First-principles data

* La₄B₃C₄ (space group P2/m): r2SCAN meta-GGA plasma frequency 2.37 eV, rms Fermi velocity 4.59 ×10⁵ m/s, resistivity times mean free path 42.6 ×10⁻¹⁶ Ω m², lowest plasma frequency 1.99 eV, highest plasma frequency 2.57 eV, resistivity times mean free path along best axis 36.5 ×10⁻¹⁶ Ω m²
* Hf₂ZrMo (space group P4/mmm): r2SCAN meta-GGA elastic constant (C11) 195 GPa, elastic constant (C12) 83.6 GPa, elastic constant (C13) 90.0 GPa, elastic constant (C33) 141 GPa, elastic constant (C44) 24.4 GPa, elastic constant (C66) 42.4 GPa
* Li₅BrO₆ (space group C2/m): HSE06 hybrid DFT calculated least direct gap 3.68 eV, calculated band gap with spin-orbit coupling 3.39 eV
* Pd4Cu2Au5 (space group C2/m): r2SCAN meta-GGA reflectance (450 nm) 53 %, reflectance (550 nm) 58 %, reflectance (633 nm) 61 %, reflectance (650 nm) 62 %
* ScPt₄In₃ (space group I4/mmm): r2SCAN meta-GGA nearest neighbours (Pt–In) 2.83 Å, nearest neighbours (Sc–Pt) 2.83 Å
* V₃Ru₂Ga₂ (space group R3̄m): r2SCAN meta-GGA field gradient Vzz (Ru) 2.82 ×10²¹ V/m², field gradient's asymmetry (Ru) 0.00, quadrupole coupling size (Ru) 31.4 MHz, highest NQR line (Ru) 9.42 MHz, field gradient Vzz (Ga) 3.38 ×10²¹ V/m², field gradient's asymmetry (Ga) 0.00
* Cr₃GeC₂ (space group P6₃/mmc): r2SCAN meta-GGA wavelength (dip in reflectance) 450 nm, reflectance (dip in reflectance) 41 %
* Ag6ZnAl3 (space group P21/m): r2SCAN meta-GGA mean Bader charge (Ag) -0.48 e, mean Bader charge (Zn) 0.21 e, mean Bader charge (Al) 0.88 e
* Pt(NH3)2(OH)Cl·H2O (space group P21/c): r²SCAN+rVV10 volume 9.5 Å³/atom
* GaIrSe₃ (space group P2₁/m): r²SCAN+rVV10 mean Bader basin volume (Ga) 15.8 Å³, mean Bader basin volume (Ir) 17.6 Å³, mean Bader basin volume (Se) 27.2 Å³
* Sr2Pt4Al3Si (space group P-4m2): r2SCAN meta-GGA mean Bader charge (Sr) 1.41 e, mean Bader charge (Pt) -2.24 e, mean Bader charge (Al) 1.86 e, mean Bader charge (Si) 0.55 e
* (H₃O)₂H₂P₂O₆ (space group Pccn): r²SCAN+rVV10 mean Bader basin volume (H) 1.3 Å³, mean Bader basin volume (P) 5.7 Å³, mean Bader basin volume (O) 18.2 Å³